DFT results

[DFT (PBEsol)] BaAg2VS4 (space group I222), (010) face, 10.5 Å film: surface energy = 0.2 J m-2
[r2SCAN meta-GGA] MgLa14Bi (space group P4/mmm): unit-cell edge length a = 7.244 angstrom, unit cell dimension c = 10.68 angstrom
[PET-OMAD-S (machine-learned potential)] Mg5Ga4Al4 (space group P-1), neutral Mg vacancy (4-fold site), 26-atom cell, from the pure elements: formation enthalpy = 1.0 eV
[r2SCAN meta-GGA] ordered In0.25Ga0.75Se0.75S0.25, point defect Fe_Ga (next to 1 In, 1 S and 2 Se) in a sheet, 1 in 12: ionization potential = 5.5 eV
[DFT (PBEsol)] KRhSe2 (space group P-3m1), (10-10) face, 6.6 Å film: ionization potential = 4.4 eV
[DFT (PBEsol)] cubic Nb3Sn, point defect Ag_Sn, 1 in 8: electronic density of states near the Fermi level (within about 0.4 eV) = 1.156 states/eV per atom
[HSE06 hybrid DFT] V7Rh (space group Im-3m), Ir substituting for Rh, 1 in 4: electronic density of states near the Fermi level (within about 0.4 eV) = 0.938 states/eV per atom
[r2SCAN meta-GGA] LaCu7O12 (space group Im-3), neutral point defect La_Cu (6-fold site), 40-atom cell: electronic density of states near the Fermi level (within about 0.4 eV) = 0.294 states/eV per atom